Calculated properties

compound	symmetry	case	functional	remark	result
(0001) surface of β-Si3N4 bearing 6.0 NH2 and 6.0 NH per square nanometer	-	band of the N-H stretch of weakly hydrogen-bonded NH2 bonded to Hf and Si (the lower in wavenumber of 2 such; one mode per cell) at the reacting site after the step N-H* + HfI4 → N-HfI3* + HI, 1.5 nm² cell	r²SCAN+rVV10	such values missed their lab check in r2SCAN+rVV10; the product may have lower forms	ν̃_harm 3275 cm⁻¹; harmonic vibrational frequency upon H-to-D isotopic substitution 2382 cm⁻¹
h-boron nitride	-	Mg-H pair (Mg_B–H_i), at the measured lattice, charge +1, spin 1/2, about C1 symmetry, nucleus: N with 3 B at 1.44 to 1.46 Å, 2.42 Å from the atom with the most spin	r²SCAN on HSE06 geometries	in a test radical the isotropic part was over 25% off the all-electron value	isotropic hyperfine parameter A_iso of ¹⁴N 7.91 MHz; ¹⁴N dipolar HFCC A_dip (A∥ = A_iso + 2A_dip) 2.84 MHz
amorphous Ga2O3	-	Ga atom (bonded to 5 O; 2.96 Å from the defect) at interstitial H (charge -1; as H on metal; nearest metals Ga at 1.6 Å, Ga at 2.8 Å, Ga at 2.9 Å, Ga at 3.0 Å and Ga at 3.2 Å)	HSE06 on r²SCAN geometries	such values missed their lab check; a learned potential made the glass; usually not the lowest form at this charge	nuclear quadrupole coupling constant C_Q of ⁷¹Ga -15.2 MHz
diamond cubic silicon	-	Au-Mn pair (Au_Si–Mn_i), charge 0, spin 2, about Cs symmetry, nucleus: Au with 4 Si at 2.33 to 2.47 Å and 1 Mn at 2.54 Å, part of the defect, 2.54 Å from the atom with the most spin	DD-PBE0 on HSE06 geometries	transition-metal guests' couplings missed their lab check; sensitive to the k-mesh; rough, as it's sensitive to the k-mesh; the orbital term is left out, and may be large	isotropic hyperfine parameter a for ¹⁹⁷Au 8.04 MHz; ¹⁹⁷Au anisotropic hyperfine coupling b (A_∥ = a + 2b) -2.91 MHz
Si–C scission (cluster: Si(OH)3-CH3, model for: low-k SiCOH, etchant: aq. F⁻)	-	2 further explicit waters, etchant at 1 mol/L, associative path	DLPNO-CCSD(T)/CBS//B3LYP-D4 plus ωB97M-V/SMD solvation	this method missed its lab check	Gibbs free energy barrier at 25 °C (largest rise from the reactants or any preceding minimum) 144.0 kJ/mol; log10 of the reaction rate per bond in 1/s from the Eyring equation at 25 °C with 1 M etchant -12.4
zircon-type hafnium silicate	-	interstitial Co atom	DFT-HSE06	a lower state may be missing; less sure for a partly filled d or f shell; the host's gap may be too narrow; this method missed its lab check	(0/−1) charge transition level above the VBM 5.95 eV; (0/−1) charge transition level below the CBM 1.29 eV; (−1/−2) charge transition level above the VBM 6.43 eV; (−1/−2) charge transition level below the CBM 0.82 eV; (−2/−3) charge transition level above the VBM 6.67 eV; (−2/−3) charge transition level below the CBM 0.58 eV
chlorine-doped cubic-phase SrTiO3 (Pm-3m) (Cl on 1.23% of O sites, 6.2×10²⁰ Cl atoms per cm³)	-	periodic array of neutral dopants, at the undoped r2SCAN lattice, no spin-orbit coupling	TASK on r²SCAN geometries	not checked against measurements; forms that distort the whole host were lower	impurity potential seen by electrons 0.04 eV from E_C at a crystal momentum transfer of 0.54 Å⁻¹ (rms matrix element × V_cell) 15 eV Å³
GeO2/Ge(110) stack	-	O atom (bonded to 2 Ge at 1.74 to 1.77 Å with an angle of 132°; 3.3 Å from the defect's centre; 0.6 Å into the amorphous GeO2 from the interface) at a Ge dangling bond (backed by three Ge) (charge 0; spin moment 1 μB; 0.9 Å into the Ge from the interface) in a stack	PBEsol ΔSCF on HSE06 geometries	atoms' shifts narrowly missed their lab check; one small model of the interface; the mean of any spin-split line	O 1s core-level shift relative to the same atom in the defect-free structure -0.06 eV
transition state of the gas-phase ligand exchange Ti(N(CH3)2)2Cl2 + SiH2Cl2 → Ti(N(CH3)2)Cl3 + SiH2ClN(CH3)2	-	singlet path, step 1 of 2	ωB97X-D3(BJ)	-	Si-N bond distance (bond that forms during the reaction) 2.56 Å; Mayer bond order of the Si–N bond formed in the reaction 0.17
H transfer to the surface (AlH(CH3)2* → Al(CH3)2* + H*) on the Al-terminated Al3Ti(110) slab with a preadsorbed Cl layer of 10.0 atoms nm⁻²	-	1.4 nm² cell	RPBE//rev-vdW-DF2	the layer has a lower arrangement that the search missed; the barrier may be far too high, as the path may not begin at the reactant's lowest pose; the saddle has no imaginary mode on a rigid slab; the surface itself rearranges; may include a further rebuilding of the surface; it binds differently on the clean surface	change in transition-state energy from the clean surface, with both energies relative to the gas 0.25 eV
OH-terminated amorphous InGaZnO4 (6.9 OH nm⁻²)	-	C atom (in C8H19N2Ta; bonded to 2 H, N and C; one of 2 alike) of the adsorbed product of the step O-H* + O-Ta(NtBu)(NEt2)2* → (O)2Ta(NtBu)(NEt2)* + HNEt2 (earlier: Ta(NtBu)(NEt2)3 binds at O-H and loses NEt2 as HNEt2), coverage 0.86 per nm²	r²SCAN ΔSCF on r²SCAN+rVV10 geometries	not checked against measurements; one small patch, and a learned potential made the glass; the surface is metastable, as it has a lower form; the product may have lower forms	core-level C 1s binding-energy shift (relative to C bonded to 2 H, N and C in gaseous Ta(NtBu)(NEt2)3, a mean over 6 such atoms) -0.98 eV; initial-state part of the C 1s shift (relative to C bonded to 2 H, N and C in gaseous Ta(NtBu)(NEt2)3, a mean over 6 such atoms) -0.36 eV; final-state (screening) part of the C 1s shift (relative to C bonded to 2 H, N and C in gaseous Ta(NtBu)(NEt2)3, a mean over 6 such atoms) -0.62 eV
amorphous gallium-zinc oxide (5:1 Ga:Zn)	-	O atom (neighbours Ga at 1.86 Å (which has 4 O), Ga at 1.89 Å (5 O), Zn at 2.04 Å (4 O)), defect-free, quenched sample 2, 1 eV broadening, energy scale calibrated to ZnO's measured peak	LAK with a full core hole on r²SCAN geometries	such values missed their lab check; a learned potential made the glass	O K-edge absorption onset at a cross section of 0.25 Mb 532.41 eV; O K-edge absorption centroid position in the 528–548 eV window 538.34 eV; X-ray absorption peak energy E_p (O K edge, 1st of 2 peaks) 534.0 eV; hν at the 2nd of 2 O K-edge absorption maxima 540.5 eV
Si3H8 adsorbed on the Si-terminated (110) face of Mo3Si after preadsorption of 3.0 CO species per nm²	-	1.35 nm² cell	rev-vdW-DF2	it may split as it lands	Bader charge on the adsorbate (net) -0.42 e; change in surface work function after adsorption -0.17 eV; maximum harmonic vibrational wavenumber of the adsorbate 2127 cm⁻¹
O diffusion along the (21-31) twin boundary in hcp Ru	-	-	DFT-r2SCAN	this method missed its lab check	substitutional O energy relative to the most stable O site there 0.59 eV; energy of interstitial O above the most favourable O configuration there 0.00 eV
alpha-quartz SiO2	P3221	Zr on Si's site next to Zr on Si's site, net spin 0 μB at charge 0 and 1 μB at charge -1, in a metastable form at charge 0	DFT-HSE06	the same atoms are lower as another defect; the pair isn't bound at some charges; such barriers missed their lab check, and real ones can be far lower	classical e⁻ capture barrier (CCD curve crossing, q_initial = 0) 0.16 eV
NbAl3	I4/mmm	D022 structure, under a constant hydrostatic pressure of 8 GPa, in tension along [001], other stresses relaxed, stress and strain counted from the hydrostatic state	DFT-r2SCAN	-	volume change at 15% tensile strain 11.7 %; volume change at 17.5% tensile strain 13.7 %
rock salt magnesium oxide	-	F-N pair (F_O–N_O), charge +1, spin 1/2, about C2 symmetry, nucleus: O with 6 Mg at 2.09 to 2.11 Å, 3.02 Å from the atom with the most spin, mean of 2 alike	r²SCAN on HSE06 geometries	the sign means little, as η is near 1	¹⁷O NQCC 0.13 MHz
(10-10) surface of AlN with one OH bonded to each outermost aluminum atom and one H to each outermost nitrogen atom	-	etch step *Al + *OH + HF(g) + H2O(g) → *Al-F + H2O(g) + H2O(g) (HF turning OH into H2O, with H2O as the proton's relay), 0.93 nm² cell	transition-state theory on HSE06-D3(BJ)//r²SCAN+rVV10	not checked against measurements; the products lie above the transition state; the surface is metastable, as it has a lower form	log10(k/s⁻¹) for barrier crossing from the adsorbed state at 25 °C 6.0; log10(k/s⁻¹) for barrier crossing from the adsorbed state at 250 °C 8.7; log10(k/s⁻¹) for barrier crossing from the adsorbed state at 600 °C 10.1
rutile SnO2	P42/mnm	Au on Sn's site, charge -1, spin 1, about D2h symmetry, nucleus: O with 2 Sn at 2.02 Å and 1 Au at 2.13 Å, 2.13 Å from the atom with the most spin, mean of 2 alike	DFT-HSE06	the ground state is unsure	p contribution to the site's PAW-sphere spin magnetisation 0.105 electrons
hydroxyl-covered m-HfO2(-111) with terminal OH at 2.3/nm², bridging OH at 2.3/nm² and H2O at 2.3/nm²	-	surface Hf atom (bonded to 6 O, and to F of the adsorbate; 2.7 Å below the adsorbate-free surface's top heavy atom; one of 2 alike) beside reacted hexafluorobutadiene (split into F (on Hf) and C4F5 (on O)), coverage 0.76 per nm²	HSE06 ΔSCF on r²SCAN+rVV10 geometries	its lab check passed, but had no case like this; other products may be lower; less sure for a transition metal in a compound	E_B(Hf 4f7/2) − E_B(substrate Hf 4f7/2) 0.12 eV
θ-TaN(0001) with 1 ML NH on the bulk-continuation N sites	-	reaction N-TaCl4* + H → N-TaCl3* + HCl (ligand's removal by a hydrogen atom; following N-H* + TaCl5 → N-TaCl4* + HCl; the grafted Ta is bonded to one N of the surface), 0.89 nm² cell	r²SCAN+rVV10	its electronic state is in doubt; other bonds change too	zero-point energy correction to the reaction energy from the separated reactants to the separated products 0.16 eV
amorphous indium-gallium oxide (1:1 In:Ga)	-	O atom (bonded to 3 In and 1 Ga; to 1 In and 2 Ga without the defect; 2.32 Å from the defect) at an O vacancy (charge +2; the missing O was bonded to 1 In and 2 Ga; nearest metals Ga at 2.1 Å, In at 2.3 Å, Ga at 2.4 Å, Ga at 3.0 Å and In at 3.5 Å)	HSE06 on r²SCAN geometries	such values missed their lab check; a learned potential made the glass	nuclear quadrupole coupling constant C_Q of ¹⁷O 3.81 MHz
oxidation of GeH3-H at its Ge-H bond by H2O2 with F⁻ ions in aqueous solution	-	3 further explicit waters, etchant at 1 mol/L, its parts already together, one-step oxidation	r²SCAN-D4/SMD//B3LYP-D4	this method missed its lab check; another saddle is lower in this method; ωB97M-V's barriers for Ge and SiGe are far above those from measured etch rates	Gibbs free energy barrier at 25 °C (largest rise from the reactants or any preceding minimum) 129.0 kJ/mol; log₁₀(k_TST/s⁻¹) per bond (25 °C, [preassociated etchant] = 1 M) -9.8
ruthenium monosilicide	Pm-3m	under a constant hydrostatic pressure of 8 GPa, in tension along [111], other stresses relaxed, stress and strain counted from the hydrostatic state	DFT-PBEsol	past the first instability in r2SCAN	true axial stress σ_t under 25% tensile strain 25.8 GPa; true axial stress σ_t under 27.5% tensile strain 25.8 GPa; true axial stress σ_t under 30% tensile strain 25.8 GPa; true axial stress σ_t under 32.5% tensile strain 25.5 GPa; true axial stress σ_t under 35% tensile strain 25.4 GPa; true axial stress σ_t under 37.5% tensile strain 25.2 GPa
Co(tmeda)Cl adsorbed on Co(0001)	-	tmeda: tetramethylethylenediamine	r²SCAN+rVV10//rev-vdW-DF2	the same calculation in rev-vdW-DF2 missed its lab check; a pose with a barely broken bond is lower; some starts fell apart, so it may be short-lived	energy of formation from Co(s), CH4(g), NH3(g), HCl(g) and H2(g) 3.59 eV
reaction MoO2(acac)2* → MoO2(CH3C(O)CC(CH3)O)(acac)* + H* on Mo(110) precovered with 9.1 O per nm²	-	1.75 nm² cell, acac: acetylacetonate	RPBE//rev-vdW-DF2	the barrier may be too high, as the path starts above the reactants' lowest state	energy barrier for the surface reaction from the adsorbed initial state 1.33 eV; energy of the activated complex relative to the reactant in the gas phase 0.01 eV; change in transition-state energy from the clean surface, with both energies relative to the gas 2.05 eV
parallel AbC AbbA stacking of a GaSe-prototype InS layer on a SnSe2 layer	-	sites lettered from the bottom, anions in capitals, strained to a common lattice	DFT (LDA)	not checked against measurements	van der Waals gap (distance between facing atomic planes) 2.778 Å; potential step (top vacuum minus bottom vacuum) 14.1 mV; ω_shear (rigid layers) 18.0 cm⁻¹; layer-breathing phonon frequency with the layers treated as rigid 27.4 cm⁻¹
single interstitial Sn atom in a-SiOCN:H with 11% H	-	Fermi level at mid-gap	HSE06 on r²SCAN geometries	not checked against measurements; the glass is a bond-switching model; no lower charge was tried	charge state with the lowest formation energy 0.00 e
all-amorphous Al2O3-on-InGaZnO4 stack	-	O atom (bonded to 1 Al at 1.79 Å, 1 Ga at 1.80 Å and 1 In at 2.23 Å; 2.4 Å from the defect's centre; 0.4 Å into the amorphous InGaZnO4 from the interface) at an O vacancy (charge +2; 0.2 Å into the amorphous InGaZnO4 from the interface) in a stack	PBEsol ΔSCF on HSE06 geometries	atoms' shifts narrowly missed their lab check; one small model of the interface; includes a wider rearrangement of the stack	final-state component of the O 1s CLS vs. the same atom in the defect-free cell 0.18 eV
the gas-phase silylation Sb(N(CH3)2)3 + SiH4 → Sb(N(CH3)2)2(SiH3) + HN(CH3)2	-	-	ωB97M-V//ωB97X-D3(BJ)	not checked against measurements	enthalpy of reaction at 298 K 5.3 kJ/mol; Gibbs free energy of reaction at 100 °C and 1 bar -11.4 kJ/mol; Gibbs free energy of reaction at 200 °C and 1 bar -15.9 kJ/mol; Gibbs free energy of reaction at 300 °C and 1 bar -20.5 kJ/mol; Gibbs free energy of reaction at 400 °C and 1 bar -25.1 kJ/mol
regular O atom near the interface of SiO2 on 4H-SiC(1-100)	-	1.2 Å into the amorphous SiO2 from interface 2, total charge +1, reaction: H in a bond of the channel → H on the interface's O	r²SCAN + harmonic transition-state theory	one path at one site in one model; only H's modes are counted; no tunnelling; not checked against measurements	forward H/D kinetic isotope effect at 125 °C 3.0; forward H/D kinetic isotope effect at 400 °C 2.0; hydrogen/deuterium rate ratio of the back reaction at 125 °C 3.2; hydrogen/deuterium rate ratio of the back reaction at 400 °C 2.0
polar orthorhombic (Pca21) HfO2 with La on 3.12% of the cation sites, Y on 3.12% of the cation sites and compensating vacancies on 1.56% of the O sites	-	stress-free, one quasi-random Hf30LaYO63 cell, lowest unconstrained path found for polarization reversal in 32 formula units	HSE06 on r²SCAN+rVV10 geometries	not checked against measurements	polarization switching barrier 58.4 meV per formula unit